Computed values

With DFT (PBEsol), we obtain for the (100) surface of CoPTe (space group Pca21) (8.7 Å film) a work function φ of 4.62 eV.

With r2SCAN meta-GGA, we obtain for the (100) face of silver metagermanate (Ag2GeO3) (space group Cmc21) (thickness t = 9.7 Å) an ionisation energy of 5.89 eV.

Calculations on a neutral O vacancy (next to 1 Li) in LiYMo3O8 (space group P3m1) (26-atom cell) with AM05+U yield a calculated largest spacing between adjacent energy levels near the Fermi level of 1.169 eV and a calculated highest occupied to lowest unoccupied eigenvalue gap of 1.169 eV.

Calculations on PdCuBr6 (space group C2/m) with r²SCAN+D3(BJ) yield an average DOS within approximately ±0.4 eV of the Fermi level of 0.474 states/eV per atom.

Calculations on NbV5W4 (space group P4/mmm) with DFT (PBEsol) yield a bulk modulus B0 of 244 GPa.

Calculations on a free-standing 2D crystal of CuV2F12 (space group P-1) (2 monolayers) with BEEF-vdW yield a largest local spin magnetic moment μ_spin of 0.721 μ_B.

With DFT (PBEsol), we obtain for the point defect v_O^0 (1-fold site) in SrHfV2O8 (space group P-3m1) (simulation box of 36 atoms) a total spin magnetic moment of the cell of 2 μ_B and a largest local spin magnetic moment μ_spin of 1.147 μ_B.

Calculations on the point defect Ag_Mg in MgScPt (space group P31m) (1 of 9 replaced) with r2SCAN meta-GGA yield a ΔE_sub of 0.55 eV.

Calculations on the point defect Li_i^0 in Ca6PtO8 (space group Fm-3m) (simulation box of 30 atoms) with MS0 yield a total spin magnetic moment of the cell of 1 μ_B, a largest local spin magnetic moment μ_spin of 0.488 μ_B and a median of the optical transition energies of 7.732 eV.

With DFT-LDA, we obtain for the (11-20) face of SrNbO3 (space group R-3c) (thickness t = 8.5 Å) (remark: doubtful: it includes the strain energy of another functional's geometry) a surface energy per unit area of 1.70 J m-2.

With HSE06 hybrid DFT, we obtain for the point defect Ge_Mn^0 in MnGeCl4 (space group C2/m) (simulation box of 36 atoms) a calculated largest spacing between adjacent energy levels near the Fermi level of 3.948 eV, a calculated highest occupied to lowest unoccupied eigenvalue gap of 3.948 eV, a total spin magnetic moment of the cell of 25 μ_B and a largest local spin magnetic moment μ_spin of 4.583 μ_B.

With MS0, we obtain for the point defect Al_Ge (site 2 of 3) in Sr2Pd3InGe4 (space group C222) (1 of 12 replaced) (remark: doubtful: it includes the strain energy of another functional's geometry) a ΔE_sub of -0.28 eV.

With HSE06 hybrid DFT, we obtain for the point defect P_C (site 2 of 2) in Ta4AlC3 MAX phase (P doping level: 4.17%) an average DOS within approximately ±0.4 eV of the Fermi level of 0.268 states/eV per atom.

With PET-MAD-S 1.6 (machine-learned potential), we obtain for LiYPo2 (space group R-3m) (remark: without LO-TO splitting) a highest phonon wavenumber at q = 0 (without LO–TO splitting) of 186 cm-1.

Calculations on a free-standing 2D crystal of TaW2SnS8 with HSE06 hybrid DFT yield a work function φ of 6.18 eV.

With PBEsol+D3(BJ), we obtain for Sr4MgIn3 (space group R-3m) (remark: doubtful: it includes the strain energy of another functional's geometry) a formation energy of -0.37 eV atom⁻¹.